{"formula": "Al₃CoSc₃Sn₂", "sg": "P6̄2m", "xc": "r2SCAN", "mean Bader effective charge Q_B of Sc [e]": 1.48, "mean Bader effective charge Q_B of Co [e]": -3.16, "mean Bader effective charge Q_B of Al [e]": 1.01, "mean Bader effective charge Q_B of Sn [e]": -2.15}
{"formula": "Hf₂Ti₃Zn₃", "sg": "Pmmm", "xc": "r2SCAN", "mean Bader effective charge Q_B of Hf [e]": 0.64, "mean Bader effective charge Q_B of Ti [e]": 0.67, "mean Bader effective charge Q_B of Zn [e]": -1.10}
{"formula": "As₄Sc₂YZr", "sg": "P2/m", "xc": "r2SCAN", "mean Bader effective charge Q_B of Y [e]": 1.76, "mean Bader effective charge Q_B of Sc [e]": 1.66, "mean Bader effective charge Q_B of Zr [e]": 1.77, "mean Bader effective charge Q_B of As [e]": -1.72}
{"formula": "Cs₂Np₂S₃Se", "sg": "P3m1", "xc": "r²SCAN+rVV10", "mean Bader effective charge Q_B of Cs [e]": 0.77, "mean Bader effective charge Q_B of Np [e]": 1.86, "mean Bader effective charge Q_B of Se [e]": -1.27, "mean Bader effective charge Q_B of S [e]": -1.33}
{"formula": "Ag₂I₈Sr₃", "sg": "C2/m", "xc": "r²SCAN+rVV10", "mean Bader effective charge Q_B of Ag [e]": 0.34, "mean Bader effective charge Q_B of Sr [e]": 1.54, "mean Bader effective charge Q_B of I [e]": -0.66}
{"formula": "Pd₃Sr₂Zn₆", "sg": "P6̄2m", "xc": "r2SCAN", "mean Bader effective charge Q_B of Sr [e]": 1.38, "mean Bader effective charge Q_B of Pd [e]": -0.99, "mean Bader effective charge Q_B of Zn [e]": 0.04}
{"formula": "Ba2Sr13", "sg": "P-1", "xc": "r2SCAN", "mean Bader effective charge Q_B of Ba [e]": 0.31, "mean Bader effective charge Q_B of Sr [e]": -0.05}
{"formula": "Ag₂LaO₂PuTe₂", "sg": "P4mm", "xc": "r2SCAN", "mean Bader effective charge Q_B of Ag [e]": 0.16, "mean Bader effective charge Q_B of La [e]": 2.02, "mean Bader effective charge Q_B of Pu [e]": 1.98, "mean Bader effective charge Q_B of O [e]": -1.35, "mean Bader effective charge Q_B of Te [e]": -0.81}
{"formula": "cubic perovskite CsF₃Mn", "xc": "r²SCAN+U", "mean Bader effective charge Q_B of Cs [e]": 0.91, "mean Bader effective charge Q_B of Mn [e]": 1.65, "mean Bader effective charge Q_B of F [e]": -0.85}
{"formula": "B₂FeV₂", "sg": "P4/mbm", "xc": "r2SCAN", "mean Bader effective charge Q_B of V [e]": 1.18, "mean Bader effective charge Q_B of Fe [e]": -0.09, "mean Bader effective charge Q_B of B [e]": -1.14}
{"formula": "C₅La₄Ru₃", "sg": "C2/m", "xc": "r2SCAN", "mean Bader effective charge Q_B of La [e]": 1.58, "mean Bader effective charge Q_B of Ru [e]": -0.37, "mean Bader effective charge Q_B of C [e]": -1.05}
{"formula": "Au₃Ba₃Sr", "sg": "P2₁/m", "xc": "r2SCAN", "mean Bader effective charge Q_B of Ba [e]": 0.99, "mean Bader effective charge Q_B of Sr [e]": 1.39, "mean Bader effective charge Q_B of Au [e]": -1.45}
{"formula": "C₂ZnZr₄", "sg": "Cmcm", "xc": "r2SCAN", "mean Bader effective charge Q_B of Zr [e]": 1.52, "mean Bader effective charge Q_B of Zn [e]": -1.68, "mean Bader effective charge Q_B of C [e]": -2.19}
{"formula": "AlCo₉V₂", "sg": "P4/mmm", "xc": "r2SCAN", "mean Bader effective charge Q_B of V [e]": 1.08, "mean Bader effective charge Q_B of Co [e]": -0.46, "mean Bader effective charge Q_B of Al [e]": 1.99}
{"formula": "CuLaPd", "sg": "C2/m", "xc": "r2SCAN", "mean Bader effective charge Q_B of La [e]": 1.49, "mean Bader effective charge Q_B of Pd [e]": -1.03, "mean Bader effective charge Q_B of Cu [e]": -0.46}
{"formula": "CuFeNiRh", "sg": "F4̄3m", "xc": "r2SCAN", "mean Bader effective charge Q_B of Fe [e]": 0.61, "mean Bader effective charge Q_B of Ni [e]": -0.08, "mean Bader effective charge Q_B of Rh [e]": -0.59, "mean Bader effective charge Q_B of Cu [e]": 0.06}
{"formula": "O₇SbTl₃", "sg": "Cmcm", "xc": "r2SCAN", "mean Bader effective charge Q_B of Tl [e]": 1.67, "mean Bader effective charge Q_B of Sb [e]": 3.09, "mean Bader effective charge Q_B of O [e]": -1.16}
{"formula": "BiCrMgO₅", "sg": "P2₁/c", "xc": "r²SCAN+U", "mean Bader effective charge Q_B of Bi [e]": 1.97, "mean Bader effective charge Q_B of Mg [e]": 1.77, "mean Bader effective charge Q_B of Cr [e]": 2.11, "mean Bader effective charge Q_B of O [e]": -1.17}
{"formula": "Br₉KMn₃Rb₂", "sg": "R3̄m", "xc": "r²SCAN+U+rVV10", "mean Bader effective charge Q_B of Rb [e]": 0.88, "mean Bader effective charge Q_B of K [e]": 0.90, "mean Bader effective charge Q_B of Mn [e]": 1.34, "mean Bader effective charge Q_B of Br [e]": -0.74}
{"formula": "Ga₃InSn₃", "sg": "P6₃/m", "xc": "r2SCAN", "mean Bader effective charge Q_B of In [e]": 0.15, "mean Bader effective charge Q_B of Ga [e]": -0.07, "mean Bader effective charge Q_B of Sn [e]": 0.02}
{"formula": "BiF₅Mn", "sg": "C2/c", "xc": "r²SCAN+U", "mean Bader effective charge Q_B of Bi [e]": 2.27, "mean Bader effective charge Q_B of Mn [e]": 1.67, "mean Bader effective charge Q_B of F [e]": -0.79}
{"formula": "KHSiO3", "sg": "Cmce", "xc": "r2SCAN", "mean Bader effective charge Q_B of K [e]": 0.88, "mean Bader effective charge Q_B of H [e]": 0.65, "mean Bader effective charge Q_B of Si [e]": 3.32, "mean Bader effective charge Q_B of O [e]": -1.62}
{"formula": "Cs₃Ge₂O₇Tl", "sg": "C2/c", "xc": "r2SCAN", "mean Bader effective charge Q_B of Cs [e]": 0.88, "mean Bader effective charge Q_B of Tl [e]": 1.53, "mean Bader effective charge Q_B of Ge [e]": 2.40, "mean Bader effective charge Q_B of O [e]": -1.28}
{"formula": "ClMoS", "sg": "F4̄3m", "xc": "r2SCAN", "mean Bader effective charge Q_B of Mo [e]": 1.28, "mean Bader effective charge Q_B of S [e]": -0.67, "mean Bader effective charge Q_B of Cl [e]": -0.61}